MACE-MPA-0 (machine-learned potential) gives O₂PbTeTi [I4mm] (remark: doubtful: it relaxed to a cell whose proportions differ from the given one's by over 8%) a ΔHf of -1.63 eV per atom. PET-MAD-S 1.6 (machine-learned potential) gives an atomically thin sheet of NbS₈Sb₂Ta a ΔHf of -0.72 eV per atom. PBEsol predicts that Mg3CdSnSiO8 [R3m] has a ΔHf of -2.25 eV per atom. PBEsol predicts that CuW2O6 [Fm-3m] has a ΔHf of -1.76 eV per atom. PBE predicts that ordered Ti₀.₅Zr₀.₅S₂ [P3̄m1] (remark: doubtful: it includes the strain energy of another functional's geometry) has a ΔHf of -1.46 eV per atom. r²SCAN+rVV10 predicts that ordered Mg₀.₅Zn₀.₅O [Fd3̄m] (remark: doubtful: it includes the strain energy of another functional's geometry) has a ΔHf of -2.35 eV per atom. LDA predicts that SSeSn₄Te₂ [C2/m] has a ΔHf of -0.36 eV per atom. SevenNet-l3i5 (machine-learned potential) gives LuMg₂O₆Ta [P4/mmm] a ΔHf of -2.40 eV per atom. PBE predicts that Ga₃PSb₂ [C222] has a ΔHf of -0.19 eV per atom. PBEsol gives GeO₄W [I4̄m2] a ΔHf of -1.84 eV per atom. PBE predicts that Co₂GeSm₂ [Fdd2] has a ΔHf of -0.38 eV per atom. MACE-MPA-0+D3(BJ) (machine-learned potential) gives LaLiO₂ [P4/mmm] a ΔHf of -2.95 eV per atom. SCAN predicts that Ba₂O₆PbRu [P4/mmm] (remark: doubtful: it includes the strain energy of another functional's geometry) has a ΔHf of -1.99 eV per atom. r2SCAN gives Ge3SiO8 [C2/m] a ΔHf of -2.11 eV per atom. PBEsol gives Cd₄S₂SeTe [P3m1] a ΔHf of -0.51 eV per atom. PBE predicts that Cr₂Sc₃Si₃ [Cmcm] has a ΔHf of -0.55 eV per atom.